{"formula": "atomic H adsorbed on Co/Si-terminated CoSi(100) precovered with 10.2 H per nm²", "case": "1.56 nm² cell", "xc": "rev-vdW-DF2", "q_ads (Bader) [e]": -0.13, "ΔΦ_ads [eV]": -0.04, "maximum harmonic vibrational wavenumber of the adsorbate [cm^-1]": 1944}
{"formula": "HCl-covered Ge(111):H (one H atop each top-layer Ge atom, 3.2 adsorbed HCl per nm²)", "case": "1.25 nm² cell", "xc": "r2SCAN+rVV10", "remark": "a rebuilt layer, which a real surface needn't reach", "mean Bader charge before the modification (lifted surface Ge bonded to 1 Cl and 1 H of the added atoms) [e]": 0.31, "mean Bader charge after the modification (lifted surface Ge bonded to 1 Cl and 1 H of the added atoms) [e]": 1.13, "mean length of the intact back bonds to Ge before the modification (lifted surface Ge bonded to 1 Cl and 1 H of the added atoms) [Å]": 2.438, "mean length of the intact back bonds to Ge after the modification (lifted surface Ge bonded to 1 Cl and 1 H of the added atoms) [Å]": 2.421}
{"formula": "hydroxylated (0001) surface of wurtzite-type ZnO, bearing 5.6 bridging OH groups per square nanometre", "case": "reaction OH* + EtOH → OEt* + H2O (surface group's replacement), 1.08 nm² cell", "xc": "RPBE//r2SCAN+rVV10", "remark": "not checked against measurements; a more strongly bound state lies off this path; the polar slab has an unscreened field", "precursor-state adsorption energy before reaction (negative = bound) [eV]": -0.20}
{"formula": "tetragonal BTO", "sg": "P4mm, No. 99", "case": "interstitial Pd atom (Pd_i)", "xc": "r2SCAN with HSE06 band edges", "remark": "the perfect host is probably unstable at 0 K; not converged with the cell's size; a lower state may be missing; less sure for a partly filled d or f shell; a charge may not be stable; the host's gap is unsure", "(4+/3+) transition level above the valence band [eV]": 0.38, "(4+/3+) transition level below the conduction band [eV]": 2.93}
{"formula": "α-quartz silicon dioxide", "case": "C–Li complex (C_O–Li_i), net spin 1 μB at charge +2 and 2 μB at charge +1, in a metastable form at charge +2", "xc": "DFT-r2SCAN", "remark": "one charge is never the lowest (negative U); it has rearranged away from the named sites; the pair isn't bound at some charges; one vibration describes it poorly; from an extrapolated curve; such values missed their lab check", "S_HR in charge state +2, from the geometry of charge state +1": 41}
{"formula": "trigonal LN", "case": "Er at the Nb position (Er_Nb), with the pure elements as reservoirs", "xc": "DFT-HSE06", "remark": "a hybrid suits this metal reservoir poorly; the guest's 4f shell is frozen; not checked against measurements", "E_form (E_F at midgap) [eV]": 1.24, "favoured charge state with the Fermi energy at the middle of the band gap [e]": -2, "E_f(q = 0, E_F = E_VBM) [eV]": 3.17, "E_f(q = -2, E_F = E_VBM) [eV]": 6.37}
{"formula": "bilayer of GaSe-type Ga2SSe (Se-Ga-Ga-S from the bottom) on ZrS2 in AbC CbbC stacking", "case": "sites lettered from the bottom, anions in capitals, strained to a common lattice", "xc": "rev-vdW-DF2", "remark": "not checked against measurements; sensitive to the choice of valence shells", "energy relative to AbC AccA stacking [meV per unit cell]": 67.69, "interlayer gap Δz between the interfacial atomic planes [Å]": 3.603}
{"formula": "interstitial hydrogen close to the interface of a-Al2O3 on 1L WSe2", "case": "4.8 Å into the amorphous Al2O3 from interface 1, bonded to 1 O at charge +1, bonded to 2 Al at charge -1, Fermi level at the VBM of monolayer WSe2, against H2 molecules", "xc": "HISS", "remark": "one site in one model; includes a wider rearrangement of the stack; its depth differs with its charge; not checked against measurements", "defect formation energy in charge state -1 [eV]": 2.58}
{"formula": "MeOH adsorbed on fluorinated monoclinic ZrO2(001), with 7.5 bridging F per nm²", "case": "coverage 0.93 per nm², intact", "xc": "r2SCAN+rVV10", "remark": "not checked against measurements", "adsorption energy, negative when adsorption is favourable [eV]": -1.43}
{"formula": "fluorinated monoclinic HfO2(001), with 7.6 bridging F per nm²", "case": "surface Hf atom (bonded to 4 O and 2 F, and to Cl of the adsorbate; 1.1 Å below the adsorbate-free surface's top heavy atom) beside intact adsorbed TiCl4, coverage 0.95 per nm²", "xc": "r2SCAN on r2SCAN+rVV10 geometries", "remark": "one of several forms of this termination; the surface is metastable, as it has a lower form", "net Bader charge of the hafnium atom in the ground state [e]": 2.67, "final-state Bader charge of Hf, including the core-hole charge [e]": 2.81}
{"formula": "sapphire (aluminum oxide)", "case": "Ge–vacancy complex (Ge_Al–V_Al), in its lowest form at each charge", "xc": "DD-r2SCAN", "remark": "the spin is unsure; the supercell may bias an open shell's anisotropy; not checked against measurements", "strain derivative of the formation energy in charge state 0 under tensile biaxial strain in the (001) plane [meV/%]": -62, "lowest slope of formation energy vs. tensile strain among defect orientations, uniaxial stress along [100], charge 0 [meV/%]": -38, "highest slope of formation energy vs. tensile strain among defect orientations, uniaxial stress along [100], charge 0 [meV/%]": -10}
{"formula": "suspended 6-cation-layer-thick TiO2 membrane cut parallel to the (101) plane of anatase (I41/amd)", "case": "2×1 cell, bare, doped with 2 Al for Ti and 1 O vacancy per 39 Å² cell, dopants in the middle layers", "xc": "PBEsol on r2SCAN+rVV10 geometries", "remark": "not checked against measurements", "solution energy (taking up corundum and giving off rutile TiO2) [eV per Al]": 0.884, "abs. change in face-to-face E_vac offset (doped vs. undoped) [eV]": 0.15}
{"formula": "In-Zn-O in the amorphous phase (In:Zn at. ratio 2:1)", "case": "In atom (bonded to 5 O; to 4 O without the defect; 3.88 Å from the defect) at an O vacancy (charge +2; the missing O was bonded to 2 In and 1 Zn; nearest metals Zn at 1.5 Å, In at 2.1 Å, Zn at 2.7 Å, In at 2.9 Å and Zn at 3.1 Å)", "xc": "DFT-r2SCAN", "remark": "such values missed their lab check, which had only other elements; a learned potential made the glass", "indium-115 quadrupolar coupling C_Q [MHz]": -358, "EFG tensor asymmetry": 0.57}
{"formula": "hexagonal germania", "case": "Cd at the Ge position (Cd_Ge)", "xc": "r2SCAN with HSE06 band edges + a polaron self-interaction correction", "remark": "the host's gap may be too narrow; the carriers probably lie mostly on the host's atoms", "(-/2-) double acceptor level above the valence band [eV]": 3.50, "(-/2-) double acceptor level below the conduction band [eV]": 1.99}
{"formula": "inward migration of B at the N-terminated (10-11) surface of ε-TaN", "case": "1.2 B atoms/nm², from its most stable site up to 2.15 Å deep to that 2.15 to 4.3 Å deep", "xc": "rev-vdW-DF2", "remark": "not checked against measurements; metastable, as a structure with a displaced host atom lies over 1 eV lower; the saddle leads to a state with a displaced host atom; not the effective barrier, as the route passes a lower minimum that would trap the atom", "transition-state energy relative to the initial state, excluding zero-point energy [eV]": 3.03}
{"formula": "hydroxyl-covered anatase TiO2(001) with a terminal OH density of 4.7 × 10¹⁴ cm⁻²", "case": "C atom (in C7H18NSi, which has no bond to the surface; bonded to 2 H, N and C; one of 2 alike) of reacted trimethyl(pyrrolidino)silane (turned into C7H18NSi (with H from the slab, with no bond to the surface)), coverage 0.78 per nm²", "xc": "HSE06 ΔSCF on r2SCAN+rVV10 geometries", "remark": "not checked against measurements; the real surface's full reconstruction is left out; other products may be lower", "core-level C 1s binding-energy shift (relative to C bonded to 2 H, N and C in gaseous SiMe3(NC4H8)) [eV]": 1.04}